Computed values

At the HSE06 level, Cu on the In site (Cu(In)) in bixbyite indium(III) oxide (charge 0, spin 1, on the In site with 6 O at a mean 2.18 Å, about S6 symmetry, nucleus: Cu with 6 O at 2.05 to 2.06 Å, part of the defect and with the most spin) (remark: transition-metal guests' couplings missed their lab check; the orbital term is left out, and may be large) shows an axial ⁶³Cu hyperfine coupling b (A∥ = a + 2b) of -20.7 MHz. At the binary-encounter-Bethe (BEB) theory on Hartree-Fock orbitals with an ωB97M-V threshold level, gaseous Al(OH2) (name: aquaaluminium) (remark: not checked against measurements; a structure keeps a stray imaginary mode) shows a total electron-impact ionization cross section at 50 eV of 8.40 Å², a total electron-impact ionization cross section at 70 eV of 7.83 Å², a total electron-impact ionization cross section at 100 eV of 6.94 Å², a total electron-impact ionization cross section at 200 eV of 4.93 Å², a total electron-impact ionization cross section at 500 eV of 2.71 Å² and a total electron-impact ionization cross section at 1000 eV of 1.60 Å².